Simulation summary

Q: What does strained cells' stresses (r2SCAN) give for Ga12 Hg1 P4 Rb4 Sb6 [I-43m] (temperature: 900, bands: hse06, carriers: electrons, doping: 19)?
A: The longitudinal modulus, as AMSET was given it is 103 GPa.

Q: What does strained cells' stresses (r2SCAN+rVV10) give for sodium indium antimonide (NaInSb2) [P21]?
A: The longitudinal modulus, as AMSET was given it is 27 GPa.

Task: estimate the strained cells' stresses (r2SCAN+rVV10) result for Al1 Ga1 In2 Si1 Te4 [P1] (temperature: 600, bands: hse06, carriers: electrons, doping: 19).
Answer: longitudinal modulus, as AMSET was given it 64 GPa

Q: What does strained cells' stresses (r2SCAN+rVV10) give for calcium cobalt tin antimonide (CaCo4Sn2Sb10) [P1] (temperature: 300, bands: hse06, carriers: electrons, doping: 19)?
A: The longitudinal modulus, as AMSET was given it is 178 GPa.

Task: estimate the strained cells' stresses (r2SCAN) result for Bi4CuGeIr7Te3Se8 [R3] (temperature: 600, bands: hse06, carriers: electrons, doping: 19).
Answer: longitudinal modulus, as AMSET was given it 214 GPa

Task: estimate the strained cells' stresses (r2SCAN) result for the Li-Zr-Pt-In compound LiZrPtIn [F-43m] (temperature: 600, bands: hse06, carriers: holes, doping: 19).
Answer: longitudinal modulus, as AMSET was given it 224 GPa

Task: estimate the strained cells' stresses (r2SCAN) result for TiPdPb [F-43m] (temperature: 600, bands: hse06, carriers: electrons, doping: 19).
Answer: longitudinal modulus, as AMSET was given it 174 GPa

Task: estimate the strained cells' stresses (r2SCAN) result for gold aluminum tin telluride (AuAlSnTe4) [I-4] (temperature: 600, bands: hse06, carriers: holes, doping: 19).
Answer: longitudinal modulus, as AMSET was given it 52 GPa

Task: estimate the strained cells' stresses (r2SCAN+rVV10) result for gold sulfide (AuS) [C2/m] (temperature: 600, bands: hse06, carriers: holes, doping: 19).
Answer: longitudinal modulus, as AMSET was given it 51 GPa

Q: What does strained cells' stresses (r2SCAN+rVV10) give for Au4SiSe4 [I-42m] (temperature: 900, bands: hse06, carriers: holes, doping: 19)?
A: The longitudinal modulus, as AMSET was given it is 58 GPa.

Task: estimate the DFT (r2SCAN) result for α-AgGaO2 [R-3m] (temperature: 300, carriers: electrons, doping: 19).
Answer: longitudinal modulus, as AMSET was given it 226 GPa

Q: What does strained cells' stresses (r2SCAN+rVV10) give for cesium potassium antimonide (Cs2KSb) [P63/mmc] (temperature: 600, bands: hse06, carriers: holes, doping: 19)?
A: The longitudinal modulus, as AMSET was given it is 21 GPa.

Task: estimate the strained cells' stresses (r2SCAN) result for copper scandium telluride (CuScTe2) [P3m1] (temperature: 900, bands: hse06, carriers: electrons, doping: 19).
Answer: longitudinal modulus, as AMSET was given it 94 GPa

Q: What does strained cells' stresses (r2SCAN+rVV10) give for chalcopyrite-ordered InGaAs2 (temperature: 300, bands: hse06, carriers: holes, doping: 19)?
A: The longitudinal modulus, as AMSET was given it is 116 GPa.

Q: What does strained cells' stresses (r2SCAN+rVV10) give for Ag3 Ge5 P6 [I-43m] (temperature: 900, bands: hse06, carriers: electrons, doping: 19)?
A: The longitudinal modulus, as AMSET was given it is 133 GPa.

Task: estimate the strained cells' stresses (r2SCAN+rVV10) result for copper cadmium phosphide (Cu2CdP8) [P1].
Answer: longitudinal modulus, as AMSET was given it 133 GPa

Q: What does strained cells' stresses (r2SCAN+rVV10) give for cadmium zinc antimonide (CdZnSb4) [P212121]?
A: The longitudinal modulus, as AMSET was given it is 70 GPa.

Task: estimate the strained cells' stresses (r2SCAN+rVV10) result for lead magnesium selenide (Pb4MgSe5) [C2/m] (temperature: 600, bands: hse06, carriers: holes, doping: 19).
Answer: longitudinal modulus, as AMSET was given it 92 GPa

Task: estimate the strained cells' stresses (r2SCAN) result for SrCuP3 [P212121] (temperature: 600, bands: hse06, carriers: holes, doping: 19).
Answer: longitudinal modulus, as AMSET was given it 122 GPa

Q: What does strained cells' stresses (r2SCAN+rVV10) give for mercury indium telluride (HgIn2Te4) [P-42c] (temperature: 600, bands: hse06, carriers: holes, doping: 19)?
A: The longitudinal modulus, as AMSET was given it is 52 GPa.

Task: estimate the strained cells' stresses (r2SCAN+rVV10) result for Cd1 Ge6 Te7 [R3m].
Answer: longitudinal modulus, as AMSET was given it 65 GPa

Q: What does strained cells' stresses (r2SCAN+rVV10) give for MgCdTe4 [R-3] (temperature: 900, bands: hse06, carriers: electrons, doping: 19)?
A: The longitudinal modulus, as AMSET was given it is 74 GPa.

Q: What does strained cells' stresses (r2SCAN+rVV10) give for cadmium zinc arsenide (CdZnAs4) [F222] (temperature: 900, bands: hse06, carriers: holes, doping: 19)?
A: The longitudinal modulus, as AMSET was given it is 88 GPa.

Task: estimate the strained cells' stresses (r2SCAN+rVV10) result for cadmium arsenide (CdAs) [Pbca] (temperature: 300, bands: hse06, carriers: holes, doping: 19).
Answer: longitudinal modulus, as AMSET was given it 98 GPa

Q: What does strained cells' stresses (r2SCAN+rVV10) give for ScSbTe3 [C2/c] (temperature: 600, bands: hse06, carriers: holes, doping: 19)?
A: The longitudinal modulus, as AMSET was given it is 49 GPa.

Task: estimate the strained cells' stresses (r2SCAN+rVV10) result for As1 La1 Se1 [Pnma] (temperature: 600, bands: hse06, carriers: holes, doping: 19).
Answer: longitudinal modulus, as AMSET was given it 122 GPa

Q: What does strained cells' stresses (r2SCAN+rVV10) give for barium bismuth telluride (Ba4Bi2Te) [I-42d] (temperature: 600, bands: hse06, carriers: electrons, doping: 19)?
A: The longitudinal modulus, as AMSET was given it is 53 GPa.

Q: What does strained cells' stresses (r2SCAN+rVV10) give for strontium cadmium antimonide (Sr2CdSb2) [Cmc21] (temperature: 600, bands: hse06, carriers: holes, doping: 19)?
A: The longitudinal modulus, as AMSET was given it is 63 GPa.

Task: estimate the strained cells' stresses (r2SCAN) result for cesium copper niobium telluride (Cs2Cu7Nb3Te12) [Imm2] (temperature: 300, bands: hse06, carriers: electrons, doping: 19).
Answer: longitudinal modulus, as AMSET was given it 32 GPa

Task: estimate the strained cells' stresses (r2SCAN) result for Ge1 Se2 Sn1 [R3m] (temperature: 900, bands: hse06, carriers: holes, doping: 19).
Answer: longitudinal modulus, as AMSET was given it 55 GPa

Task: estimate the strained cells' stresses (r2SCAN) result for Be2Sn2AsP3 [C2].
Answer: longitudinal modulus, as AMSET was given it 146 GPa

Q: What does strained cells' stresses (r2SCAN+rVV10) give for magnesium mercury zinc telluride (MgHg2ZnTe4) [I-42m] (temperature: 600, bands: hse06, carriers: holes, doping: 19)?
A: The longitudinal modulus, as AMSET was given it is 64 GPa.